Relaxed structures from a DFT study of a Ge vacancy near the interface of HfO2/SiO2 on Si0.75Ge0.25(001) strained to Si

They can include metastable forms and reference structures, such as a clean host or a free molecule. Learned potentials proposed many of the starting structures, and made any amorphous part.

A periodic cell (Ge21H4Hf33O130Si100), relaxed in r2SCAN:
288
Lattice="10.8885 0 0 0 10.8885 0 1.0626 -0.3853 38.1647" pbc="T T T"
H 1.727 0.263 0.077
Si 1.423 1.712 0.107
O 2.816 2.568 0.093
Si 3.925 3.781 0.25
O 8.206 8.118 0.207
Si 9.388 9.245 0.29
Si 7.059 6.993 0.432
Si 7.459 1.779 0.469
Si 9.112 3.523 0.488
Si 2.138 7.438 0.454
O 3.816 0.112 1.547
Si 3.374 9.385 1.538
Si 5.632 2.72 1.601
Si 2.995 5.519 1.62
Si 0.154 8.058 1.567
Si 8.42 0.007 1.675
Ge 8.203 5.327 1.726
Ge 10.932 2.642 1.753
Ge 5.434 8.133 1.802
Si 4.388 1.113 2.772
Ge 1.55 4.097 2.96
Si 9.771 6.627 2.97
Ge 7.032 9.473 3.041
Si 1.577 9.205 3.087
Si 9.791 1.152 3.174
Si 6.925 3.938 3.153
Si 4.346 6.568 3.223
Ge 2.937 2.495 4.209
Si 8.361 2.548 4.439
Si 0.175 5.328 4.439
Ge 8.424 8.007 4.38
Si 5.602 10.77 4.403
Si 2.89 7.897 4.523
Si 0.33 10.698 4.453
Si 5.676 5.255 4.586
Si 4.245 3.85 5.75
Si 1.608 1.242 5.79
Si 6.973 1.21 5.767
Si 9.72 3.94 5.802
Si 4.266 9.376 5.792
Si 9.792 9.366 5.767
Si 1.525 6.599 5.855
Si 7.043 6.683 5.851
Ge 8.375 10.728 7.128
Ge 5.61 2.542 7.167
Si 0.214 2.581 7.166
Ge 2.912 5.228 7.181
Si 8.41 5.329 7.196
Si 5.653 8.041 7.188
Ge 11.067 7.986 7.207
Si 2.963 10.788 7.17
Si 9.738 1.217 8.527
Ge 6.988 3.974 8.547
Si 4.309 6.64 8.537
Si 4.292 1.208 8.61
Si 1.539 3.92 8.594
Si 9.716 6.652 8.634
Ge 1.57 9.424 8.551
Si 7.019 9.383 8.57
Si 2.952 2.625 9.938
Ge 8.36 2.557 9.948
Ge 2.967 8.022 9.948
Si 11.037 10.746 9.922
Si 5.702 10.767 9.947
Si 5.631 5.322 9.958
Si 11.101 5.302 9.971
Si 8.358 8.041 9.97
Si 1.55 1.239 11.162
Si 9.697 3.971 11.296
Si 1.566 6.674 11.338
Si 6.977 6.688 11.306
Si 4.375 9.413 11.29
Si 7.005 1.209 11.406
Si 4.31 3.974 11.375
Si 9.697 9.41 11.369
Ge 2.965 -0.044 12.53
Ge 11.055 2.523 12.559
Ge 8.334 5.341 12.707
Si 2.984 5.409 12.715
Si 11.105 8.054 12.696
Si 5.669 2.601 12.778
Ge 5.679 8.059 12.76
Si 8.343 10.74 12.812
Ge 1.56 3.952 13.885
Si 1.642 9.468 13.91
Si 4.289 1.207 14.09
Si 9.764 1.2 14.089
Si 9.743 6.728 14.083
Si 6.979 3.983 14.184
Si 4.23 6.799 14.204
Ge 7.031 9.401 14.352
Si 2.646 2.4 15.24
Si 10.925 5.1 15.236
Si 0.55 0.073 15.321
Si 8.715 2.862 15.338
Si 3.26 8.661 15.391
Si 5.061 10.3 15.418
Si 5.84 5.66 15.457
Si 8.258 7.726 15.629
O 1.578 1.272 15.756
O 9.826 3.992 15.811
O 7.08 6.632 15.902
H 0.812 5.713 16.336
O 3.067 3.228 16.574
O 8.188 2.111 16.692
O 11.196 10.16 16.737
H 5.313 -0.159 16.824
O 5.088 5.357 16.875
O 2.495 8.578 16.876
O 8.909 8.005 17.117
Si 1.286 9.292 17.718
O 6.519 3.558 18.031
Si 2.607 3.313 18.122
Si 7.874 2.684 18.171
O 10.03 5.848 18.159
O 1.088 3.923 18.251
Si 5.321 4.614 18.282
Si 9.79 7.438 18.366
O 11.229 8.173 18.405
O 2.687 1.83 18.733
O 9.252 3.406 18.676
O 3.846 4.14 18.799
Si 10.521 4.44 18.818
O 1.945 10.205 18.884
O 7.414 1.497 19.139
O 5.932 5.557 19.45
Si 2.056 0.716 19.699
O 9.007 7.709 19.791
O 0.56 1.265 20.051
O 6.656 10.076 20.157
Si 7.52 0.551 20.426
O 10.74 4.721 20.386
O 9.117 0.273 20.606
Si 6.381 5.203 20.968
O 2.912 0.568 21.056
Si 10.38 1.05 21.219
O 7.83 4.555 21.243
Si 9.204 8.005 21.378
Hf 5.989 8.817 21.494
O 5.283 4.176 21.614
O 6.375 6.682 21.659
O 10.37 8.977 21.727
O 7.072 1.232 21.812
O 3.253 5.784 21.84
Hf 9.716 4.488 21.989
O 4.128 8.264 22.037
O 10.026 2.44 22.057
O 9.333 6.603 22.245
O 7.863 8.584 22.206
O 2.844 3.171 22.333
O 1.536 7.715 22.328
Si 3.887 4.389 22.366
O 11.03 0.307 22.508
Si 3.005 7.214 22.539
O 5.383 10.312 22.744
Hf 3.137 1.067 22.958
O 11.285 4.85 23.307
Hf 0.682 9.266 23.284
Hf 7.581 6.674 23.486
O 2.571 9.982 23.463
Hf 6.569 0.892 23.697
O 4.899 2.005 23.731
O 1.58 1.853 23.902
O 3.835 4.625 24.026
O 6.458 5.057 23.982
Hf 10.427 1.583 24.123
O 8.853 4.91 24.116
O 8.401 2.03 24.164
O 3.344 7.243 24.215
O 5.872 7.667 24.174
Hf 1.831 3.87 24.34
Hf 4.429 9.236 24.289
O 11.456 7.88 24.83
O 10.622 -0.241 24.899
Hf 10.427 6.085 24.888
O 8.724 7.51 24.93
Hf 5.025 5.978 25.145
O 6.202 10.203 25.062
O 3.699 0.401 25.199
Hf 7.496 3.658 25.165
O 10.992 3.124 25.421
O 1.374 5.533 25.627
O 6.571 1.731 25.701
Hf 4.53 2.271 25.859
O 2.705 3.07 26.076
O 5.582 4.073 26.096
Hf 2.146 7.372 26.186
O 3.701 8.832 26.19
O 6.686 6.355 26.468
O 3.756 6.086 26.686
O 8.59 9.845 26.679
O 9.792 6.081 26.763
Hf 6.809 -0.16 26.917
Hf 8.299 7.66 26.924
O 1.436 0.846 27.002
O 1.271 9.189 27.027
Hf 3.001 10.549 27.041
Hf 10.511 10.488 26.952
O 7.992 3.84 27.052
O 9.911 1.524 27.195
Hf 0.939 2.792 27.333
O 4.67 0.98 27.497
O 6.482 8.89 27.691
Hf 6.504 5.005 28.036
O 1.934 6.98 28.248
O 9.972 8.032 28.176
O 7.255 1.232 28.339
O 10.383 4.005 28.349
Hf 8.872 2.587 28.523
O 2.231 3.888 28.502
O 4.896 3.781 28.619
Hf 3.378 5.556 28.689
O 8.022 6.26 28.684
Hf 9.955 5.947 28.911
O 5.23 6.479 29.01
O 2.742 9.828 29.012
O 10.607 10.419 29.036
Hf 0.822 8.599 29.15
Hf 5.594 1.995 29.349
O 0.912 1.966 29.488
O 7.293 3.566 29.549
Hf 5.781 8.411 29.516
O 5.419 -0.3 29.784
O 3.729 1.629 30.044
O 11.055 7.034 30.293
O 9.271 1.988 30.426
Hf 2.331 3.068 30.387
O 7.406 8.279 30.486
O 2.901 5.198 30.584
Hf 3.616 10.485 30.627
Hf 10.886 0.588 30.73
O 9.534 4.797 30.86
O 4.387 8.571 30.977
O 0.888 9.461 31.059
O 5.829 2.638 31.386
Hf 7.918 3.351 31.542
O 1.938 0.99 31.709
O 1.021 3.787 31.832
Si 10.552 4.629 32.095
Si 7.712 8.504 32.054
O 7.06 5.043 32.208
O 3.465 3.476 32.283
Hf 11.16 7.975 32.327
O 9.872 0.195 32.427
O 2.382 7.304 32.399
O 9.164 7.951 32.377
O 7.448 10.058 32.383
Si 4.824 2.71 32.67
Hf 2.499 5.291 32.687
O 7.779 1.797 32.757
O 11.223 5.906 32.822
O 3.196 9.956 32.763
O 6.483 7.705 32.861
Si 8.384 0.336 33.036
O 4.264 1.214 33.019
Hf 4.072 8.076 33.016
Si 2.742 0.587 33.09
O 4.713 6.061 33.077
O 9.646 3.73 33.151
Si 6.36 6.055 33.218
O 5.447 3.414 34.006
O 11.193 8.767 34.151
O 1.883 0.901 34.385
O 8.213 0.107 34.649
O 7.155 5.973 34.637
O 2.579 5.447 34.665
Si 9.904 3.53 34.802
O 3.438 7.945 34.886
O 11.483 3.091 34.99
Si 1.882 2.148 35.432
O 8.789 2.527 35.364
O 3.448 2.639 35.405
O 9.552 4.966 35.425
Si 5.083 2.848 35.511
O 9.285 7.502 35.459
O 6.173 1.623 35.631
Si 8.436 6.137 35.631
Si 2.59 6.758 35.625
Si 10.777 8.179 35.591
Si 7.782 1.275 35.676
O 1.033 7.091 35.973
O 5.346 3.768 36.829
O 1.612 1.609 36.908
O 10.762 9.216 36.872
O 7.77 6.036 37.109
O 3.286 6.509 37.073
O 8.111 0.775 37.166
H 10.659 3.562 37.322

A periodic cell (Ge21H4Hf33O130Si100), relaxed in r2SCAN:
288
Lattice="10.8885 0 0 0 10.8885 0 1.0626 -0.3853 38.1647" pbc="T T T"
Si 1.736 2.197 0.022
Si 3.542 3.929 0.026
H 2.458 0.889 0.068
O 8.277 8.079 0.208
O 2.912 8.891 0.341
Si 9.453 9.212 0.286
Si 7.079 7.008 0.434
Si 2.088 7.426 0.409
Si 7.582 1.719 0.495
Si 9.178 3.523 0.498
O 4.865 3.22 0.646
Si 3.009 5.603 1.618
Si 0.199 8.079 1.608
Ge 0.188 2.706 1.737
Ge 8.209 5.309 1.749
Si 3.509 9.676 1.71
Si 8.55 10.861 1.682
Si 5.783 2.453 1.773
Ge 5.514 8.219 1.845
Si 4.33 0.933 2.825
Ge 1.623 4.165 3.014
Si 9.811 6.62 2.991
Si 9.92 1.176 3.145
Si 1.637 9.264 3.118
Ge 7.14 9.493 3.089
Si 6.979 3.896 3.214
Si 4.42 6.603 3.207
Ge 3.007 2.514 4.231
Ge 8.495 8.003 4.423
Si 8.469 2.543 4.454
Si 0.228 5.352 4.488
Si 2.963 7.918 4.529
Si 0.382 10.719 4.489
Si 5.671 10.747 4.458
Si 5.727 5.268 4.593
Si 7.052 1.22 5.781
Si 1.673 1.258 5.814
Si 4.307 3.869 5.774
Si 9.791 3.941 5.838
Si 4.339 9.362 5.84
Si 9.85 9.382 5.801
Si 1.588 6.633 5.874
Si 7.096 6.683 5.875
Si 0.282 2.588 7.2
Ge 5.684 2.56 7.177
Ge 2.963 5.245 7.199
Si 8.465 5.331 7.218
Ge 0.246 8.01 7.236
Si 5.716 8.031 7.231
Ge 8.428 10.734 7.158
Si 3.027 10.796 7.191
Si 4.359 1.223 8.62
Si 9.796 1.224 8.553
Si 1.599 3.934 8.619
Ge 7.046 3.984 8.576
Si 4.361 6.64 8.57
Si 9.774 6.663 8.646
Ge 1.633 9.442 8.582
Si 7.075 9.39 8.599
Si 3.013 2.635 9.954
Ge 8.414 2.562 9.971
Si 5.683 5.324 9.987
Si 11.152 5.312 9.989
Ge 3.021 8.03 9.975
Si 8.416 8.046 9.991
Si 5.754 10.777 9.966
Si 11.093 10.755 9.95
Si 1.607 1.252 11.181
Si 9.747 3.981 11.313
Si 7.029 6.697 11.325
Si 4.425 9.426 11.31
Si 7.055 1.216 11.427
Si 4.362 3.976 11.402
Si 1.613 6.682 11.358
Si 9.749 9.415 11.392
Ge 3.015 -0.034 12.55
Ge 11.103 2.533 12.574
Ge 8.381 5.347 12.725
Si 3.028 5.413 12.732
Si 11.151 8.056 12.717
Si 5.717 2.603 12.802
Ge 5.726 8.069 12.774
Si 8.388 10.744 12.83
Ge 1.601 3.961 13.904
Si 1.687 9.476 13.922
Si 4.334 1.213 14.117
Si 9.807 1.209 14.101
Si 9.785 6.733 14.104
Si 7.023 3.992 14.199
Si 4.271 6.81 14.212
Ge 7.07 9.409 14.368
Si 0.587 0.075 15.329
Si 2.681 2.402 15.255
Si 10.966 5.105 15.259
Si 8.756 2.868 15.353
Si 3.298 8.665 15.408
Si 5.101 10.303 15.442
Si 5.873 5.667 15.466
Si 8.289 7.731 15.638
O 1.615 1.271 15.77
O 9.87 3.993 15.832
O 7.112 6.636 15.919
H 0.854 5.718 16.358
O 3.086 3.234 16.59
O 8.215 2.112 16.698
O 11.222 10.154 16.738
H 5.357 -0.16 16.849
O 5.102 5.362 16.873
O 2.522 8.573 16.887
O 8.935 8.02 17.124
Si 1.308 9.286 17.724
O 6.531 3.563 18.021
Si 2.617 3.319 18.134
Si 7.883 2.686 18.174
O 10.038 5.85 18.158
O 1.097 3.928 18.262
Si 5.331 4.617 18.279
Si 9.807 7.441 18.372
O 11.251 8.168 18.413
O 2.693 1.836 18.744
O 9.258 3.409 18.687
O 3.858 4.146 18.805
Si 10.527 4.444 18.824
O 1.962 10.205 18.886
O 7.409 1.501 19.136
O 5.94 5.561 19.445
Si 2.056 0.717 19.7
O 9.013 7.709 19.789
O 11.443 1.258 20.041
O 6.645 10.077 20.15
Si 7.51 0.55 20.421
O 10.738 4.731 20.391
O 9.108 0.273 20.601
Si 6.367 5.204 20.966
O 2.906 0.567 21.06
Si 10.373 1.049 21.21
O 7.814 4.555 21.246
Si 9.19 8.006 21.377
Hf 5.97 8.818 21.486
O 5.263 4.178 21.604
O 6.356 6.683 21.656
O 10.35 8.985 21.731
O 7.058 1.228 21.806
O 3.232 5.785 21.829
O 10.015 2.44 22.046
Hf 9.702 4.488 21.986
O 4.108 8.264 22.023
O 9.317 6.604 22.243
O 7.845 8.583 22.198
O 2.823 3.172 22.323
O 1.515 7.716 22.321
Si 3.865 4.39 22.354
O 11.025 0.311 22.5
Si 2.985 7.216 22.528
O 5.366 10.309 22.737
Hf 3.115 1.069 22.959
O 11.266 4.856 23.301
Hf 0.664 9.268 23.282
Hf 7.562 6.675 23.479
O 2.554 9.981 23.458
Hf 6.549 0.89 23.69
O 4.878 2.004 23.722
O 1.558 1.858 23.899
O 3.814 4.626 24.014
O 6.437 5.057 23.971
Hf 10.406 1.582 24.113
O 8.833 4.91 24.109
O 8.38 2.029 24.153
O 3.324 7.245 24.205
O 5.852 7.668 24.165
Hf 1.811 3.874 24.332
Hf 4.408 9.235 24.282
O 11.434 7.88 24.825
O 10.599 -0.241 24.889
Hf 10.404 6.086 24.883
O 8.703 7.511 24.923
Hf 5.003 5.979 25.133
O 6.178 10.202 25.056
O 3.673 0.403 25.194
Hf 7.473 3.657 25.153
O 10.965 3.128 25.408
O 1.351 5.533 25.623
O 6.548 1.73 25.691
Hf 4.506 2.272 25.847
O 2.681 3.07 26.065
O 5.56 4.074 26.082
Hf 2.123 7.373 26.18
O 3.677 8.835 26.185
O 6.66 6.357 26.456
O 3.734 6.086 26.674
O 8.565 9.843 26.666
O 9.763 6.078 26.755
Hf 6.786 -0.166 26.909
Hf 8.271 7.66 26.916
Hf 10.485 10.489 26.944
O 1.41 0.846 26.993
O 7.967 3.842 27.04
O 1.246 9.191 27.023
Hf 2.974 10.548 27.04
O 9.88 1.525 27.178
Hf 0.903 2.79 27.314
O 4.645 0.979 27.485
O 6.462 8.887 27.69
Hf 6.475 5.006 28.023
O 1.909 6.981 28.238
O 9.944 8.03 28.167
O 7.228 1.228 28.326
O 10.352 4.003 28.337
Hf 8.843 2.586 28.512
O 2.195 3.882 28.482
O 4.86 3.781 28.594
Hf 3.35 5.549 28.672
O 7.988 6.267 28.675
Hf 9.921 5.943 28.901
O 5.199 6.475 29.004
O 2.71 9.827 29.016
O 10.569 10.417 29.025
Hf 11.677 8.597 29.143
Hf 5.554 1.987 29.313
O 0.858 1.958 29.476
O 7.26 3.571 29.525
Hf 5.754 8.407 29.517
O 5.387 10.582 29.77
O 3.685 1.62 30.016
O 11.024 7.026 30.281
O 9.225 1.986 30.419
Hf 2.283 3.055 30.359
O 7.372 8.295 30.499
O 2.858 5.193 30.562
Hf 3.593 10.481 30.63
Hf 10.833 0.582 30.729
O 9.494 4.793 30.842
O 4.366 8.57 30.986
O 11.713 9.454 31.054
O 5.793 2.612 31.332
Hf 7.873 3.35 31.524
O 1.883 0.972 31.696
O 0.976 3.778 31.812
Si 10.51 4.622 32.077
Si 7.674 8.505 32.071
O 3.42 3.455 32.233
O 7.027 5.048 32.189
Hf 11.119 7.965 32.319
O 9.82 0.212 32.438
O 2.344 7.289 32.387
O 9.125 7.942 32.381
O 7.409 10.053 32.425
Si 4.772 2.675 32.598
O 7.724 1.806 32.748
Hf 2.458 5.274 32.655
O 11.185 5.896 32.803
O 3.13 9.926 32.767
O 4.208 1.178 32.947
O 6.445 7.698 32.871
Hf 4.027 8.058 33.025
Si 8.333 0.353 33.057
Si 2.677 0.559 33.078
O 9.601 3.733 33.138
O 4.678 6.047 33.067
Si 6.325 6.045 33.212
O 5.431 3.398 33.901
O 11.157 8.772 34.136
O 1.81 0.861 34.375
O 2.529 5.388 34.636
O 7.121 5.957 34.636
O 8.144 0.162 34.675
Si 9.867 3.551 34.788
O 3.389 7.878 34.892
O 11.434 3.073 34.966
O 3.412 2.599 35.235
Si 1.847 2.143 35.382
O 8.748 2.572 35.378
Si 5.02 2.906 35.406
O 9.538 4.996 35.404
O 9.23 7.532 35.45
Si 8.406 6.15 35.625
Si 2.518 6.693 35.602
Si 10.741 8.171 35.571
Si 7.738 1.334 35.712
O 6.138 1.736 35.678
O 11.846 7.034 35.911
O 5.064 3.946 36.643
O 1.72 1.72 36.917
O 10.793 9.193 36.864
O 7.765 6.051 37.116
O 3.142 6.404 37.076
O 8.083 0.825 37.196
H 10.673 3.584 37.321

A periodic cell (Ge21H4Hf33O130Si100, charge -1, net moment 1 μB), relaxed in r2SCAN:
288
Lattice="10.8885 0 0 0 10.8885 0 1.0626 -0.3853 38.1647" pbc="T T T"
O 2.883 2.515 0.137
O 8.216 8.142 0.13
Si 1.632 1.435 0.245
Si 3.956 3.76 0.269
Si 1.905 7.234 0.344
Si 9.404 9.248 0.257
Si 7.049 7.044 0.432
Si 7.486 1.793 0.515
Si 9.166 3.527 0.512
Si 2.74 10.127 0.892
Ge 5.308 8.379 1.455
Si 5.669 2.778 1.641
Si 3.043 5.56 1.587
Si 0.098 8.069 1.6
Si 8.456 0.029 1.679
Ge 0.141 2.619 1.722
Ge 8.245 5.384 1.706
H 3.542 0.552 2.197
Ge 1.547 4.196 2.932
Si 1.534 9.481 2.893
Ge 6.925 9.53 2.924
Si 9.712 6.725 3.019
Si 4.382 6.825 3.047
Si 4.399 1.433 3.084
Si 9.76 1.268 3.175
Si 6.918 4.082 3.151
Si 2.905 8.155 4.324
Si 5.657 -0.003 4.425
Si 8.349 2.691 4.434
Ge 2.922 2.773 4.373
Si 0.185 5.451 4.421
Ge 8.349 8.154 4.36
Si 0.294 10.816 4.419
Si 5.638 5.477 4.502
Si 1.563 6.82 5.726
Si 9.76 9.501 5.742
Si 7.003 1.34 5.78
Si 1.585 1.354 5.785
Si 4.266 4.113 5.797
Si 9.73 4.067 5.792
Si 7.02 6.816 5.84
Si 4.263 9.512 5.756
Ge 8.392 -0.022 7.143
Ge 5.612 2.697 7.142
Ge 11.067 8.117 7.147
Si 2.961 0.024 7.152
Si 0.209 2.705 7.163
Ge 2.902 5.477 7.166
Si 8.402 5.456 7.173
Si 5.637 8.178 7.175
Si 9.746 1.349 8.541
Si 1.545 4.086 8.546
Ge 6.994 4.101 8.543
Ge 1.562 9.545 8.527
Si 4.291 1.349 8.581
Si 4.306 6.808 8.56
Si 9.723 6.782 8.595
Si 7.013 9.518 8.555
Si 5.694 0.012 9.931
Si 11.044 -0.022 9.918
Si 2.949 2.773 9.901
Si 11.096 5.431 9.948
Si 5.629 5.451 9.949
Si 8.36 8.166 9.943
Ge 8.357 2.684 9.952
Ge 2.954 8.167 9.962
Si 1.558 1.376 11.139
Si 9.702 4.097 11.287
Si 1.558 6.792 11.332
Si 6.984 6.812 11.29
Si 4.373 9.549 11.29
Si 7 1.327 11.4
Si 4.308 4.095 11.361
Si 9.694 9.525 11.356
Ge 2.963 0.093 12.52
Ge 11.057 2.642 12.548
Si 2.975 5.517 12.707
Ge 8.335 5.46 12.697
Si 11.094 8.164 12.69
Si 8.336 -0.039 12.803
Si 5.66 2.715 12.769
Ge 5.679 8.174 12.751
Ge 1.561 4.055 13.892
Si 1.645 9.581 13.886
Si 4.29 1.317 14.091
Si 9.767 1.305 14.074
Si 9.742 6.833 14.088
Si 6.984 4.088 14.167
Si 4.234 6.894 14.193
Ge 7.032 9.507 14.353
Si 2.64 2.488 15.24
Si 10.917 5.195 15.24
Si 0.546 0.164 15.308
Si 8.711 2.956 15.328
Si 3.257 8.754 15.364
Si 5.054 10.4 15.412
Si 5.84 5.744 15.454
Si 8.249 7.818 15.632
O 1.57 1.362 15.764
O 9.817 4.086 15.821
O 7.062 6.734 15.911
H 0.795 5.803 16.35
O 3.067 3.29 16.591
O 8.172 2.188 16.673
O 11.186 10.236 16.722
H 5.292 -0.064 16.824
O 2.475 8.638 16.843
O 5.115 5.393 16.879
O 8.896 8.064 17.134
Si 1.273 9.352 17.689
Si 2.597 3.369 18.131
O 6.479 3.545 18.079
Si 7.863 2.708 18.17
O 10.03 5.899 18.18
O 1.072 3.964 18.252
Si 5.314 4.646 18.286
Si 9.785 7.491 18.369
O 11.218 8.24 18.396
O 9.231 3.453 18.674
O 2.685 1.892 18.762
O 3.829 4.208 18.808
Si 10.505 4.479 18.819
O 1.954 10.254 18.855
O 7.458 1.488 19.128
O 5.942 5.578 19.459
Si 2.061 0.747 19.695
O 9.004 7.737 19.803
O 0.559 1.271 20.06
O 6.663 10.069 20.155
Si 7.529 0.546 20.422
O 10.73 4.726 20.394
O 9.122 0.253 20.626
O 2.919 0.564 21.05
Si 6.385 5.189 20.97
Si 10.388 1.032 21.23
O 7.83 4.532 21.245
Si 9.197 7.991 21.395
Hf 5.997 8.797 21.483
O 5.283 4.157 21.604
O 6.383 6.66 21.677
O 7.064 1.219 21.808
O 3.249 5.757 21.833
O 10.365 8.954 21.761
Hf 9.716 4.464 21.997
O 4.143 8.23 22.046
O 10.03 2.417 22.073
O 9.322 6.58 22.249
O 7.856 8.57 22.225
O 2.85 3.141 22.334
O 1.546 7.694 22.323
Si 3.887 4.364 22.36
O 11.046 0.282 22.51
Si 3.011 7.185 22.54
O 5.391 10.277 22.744
Hf 3.143 1.033 22.957
O 11.29 4.815 23.315
Hf 0.691 9.234 23.298
Hf 7.581 6.638 23.501
O 2.583 9.952 23.46
Hf 6.576 0.853 23.699
O 4.9 1.96 23.746
O 1.589 1.815 23.904
O 3.838 4.6 24.017
O 6.467 5.011 23.983
Hf 10.433 1.541 24.132
O 8.858 4.867 24.12
O 8.407 1.983 24.17
O 3.347 7.208 24.214
O 5.878 7.619 24.204
Hf 1.842 3.829 24.344
Hf 4.437 9.196 24.295
O 11.462 7.829 24.832
Hf 10.429 6.035 24.904
O 10.632 10.601 24.901
O 8.73 7.457 24.952
O 6.219 10.153 25.057
O 3.713 0.339 25.217
Hf 7.5 3.609 25.177
Hf 5.037 5.925 25.151
O 10.998 3.076 25.427
O 1.38 5.482 25.636
O 6.579 1.676 25.707
Hf 4.539 2.201 25.885
O 2.716 3.013 26.068
O 5.586 4.013 26.091
Hf 2.156 7.318 26.185
O 3.714 8.776 26.197
O 6.7 6.275 26.482
O 3.76 6.026 26.677
O 8.6 9.775 26.689
O 9.791 6.003 26.776
Hf 6.815 -0.237 26.924
Hf 8.3 7.591 26.949
O 1.451 0.779 27.005
O 1.278 9.122 27.035
Hf 10.519 10.423 26.96
O 7.996 3.764 27.066
Hf 3.013 10.478 27.069
O 9.92 1.457 27.195
Hf 0.94 2.719 27.334
O 4.691 0.891 27.509
O 6.491 8.818 27.709
Hf 6.511 4.922 28.055
O 1.952 6.914 28.244
O 9.97 7.951 28.19
O 7.267 1.146 28.348
O 10.387 3.923 28.362
Hf 8.878 2.502 28.545
O 2.241 3.8 28.487
O 4.908 3.68 28.611
Hf 3.381 5.475 28.673
O 8.019 6.183 28.709
Hf 9.952 5.859 28.929
O 5.23 6.393 29.011
O 2.757 9.743 29.032
O 10.615 10.34 29.036
Hf 0.826 8.514 29.155
Hf 5.603 1.898 29.371
O 0.915 1.878 29.494
Hf 5.775 8.331 29.544
O 7.301 3.478 29.566
O 5.425 10.501 29.81
O 3.73 1.528 30.04
O 11.07 6.934 30.279
O 9.277 1.889 30.434
Hf 2.345 2.976 30.374
O 7.392 8.211 30.519
O 2.905 5.108 30.554
Hf 10.894 0.495 30.748
Hf 3.622 10.385 30.668
O 9.536 4.681 30.893
O 4.398 8.48 31.015
O 0.886 9.364 31.058
O 5.84 2.522 31.399
Hf 7.926 3.25 31.569
O 1.942 0.872 31.724
O 1.039 3.69 31.823
Si 10.564 4.513 32.123
Si 7.712 8.402 32.093
O 3.486 3.379 32.243
O 7.057 4.932 32.224
Hf 11.161 7.876 32.336
O 9.876 0.102 32.435
O 2.388 7.211 32.403
O 9.168 7.833 32.361
O 7.463 9.95 32.46
Si 4.822 2.603 32.681
Hf 2.507 5.187 32.652
O 7.79 1.696 32.773
O 11.23 5.814 32.8
O 3.192 9.842 32.809
O 6.488 7.593 32.893
O 4.252 1.107 33.008
Si 8.402 0.244 33.085
Si 2.732 0.479 33.12
O 4.714 5.95 33.088
Hf 4.057 7.961 33.088
O 9.714 3.6 33.203
Si 6.364 5.941 33.247
O 5.421 3.307 34.02
O 11.171 8.721 34.119
O 1.878 0.779 34.412
O 2.483 5.247 34.607
O 8.255 0.052 34.701
O 7.171 5.844 34.652
Si 9.941 3.43 34.878
O 3.411 7.69 34.931
O 11.479 2.888 35.167
O 3.449 2.51 35.445
O 8.749 2.492 35.39
O 9.603 4.904 35.423
O 9.249 7.451 35.406
Si 5.077 2.75 35.543
O 6.166 1.522 35.636
Si 1.911 1.943 35.56
Si 8.458 6.055 35.646
Si 2.474 6.524 35.609
Si 10.74 8.127 35.562
Si 7.781 1.218 35.722
O 11.829 6.972 35.877
O 5.365 3.701 36.824
O 10.79 9.176 36.82
O 1.807 1.238 36.994
O 7.819 5.973 37.123
O 2.987 6.062 37.07
O 8.103 0.77 37.221
H 10.663 3.563 37.328
O 3.484 8.38 38.123
